Simulation summary

BiSbTe3 (space group P2/m), Li on Bi's site, an ordered alloy
functional: HSE06 + a hydrogenic model with r2SCAN's band mass
remark: an unsure finite-size correction; spin-orbit coupling matters here, and is left out; this method missed its lab check
(0/-) level relative to the valence band maximum: 0.00 eV
(0/-) level's depth below the conduction band minimum: 0.63 eV
(-/2-) level relative to the valence band maximum: 0.00 eV
(-/2-) level's depth below the conduction band minimum: 0.63 eV

C (space group Fd-3m), Ge on C's site next to N on C's site, in its lowest form at each charge
functional: DD-r2SCAN
(+/0) level relative to the valence band maximum: 3.64 eV
pressure coefficient of the energy separation from the VBM up to the (+1/0) level: 12 meV/GPa
pressure coefficient of EC − ε(+1/0): -6 meV/GPa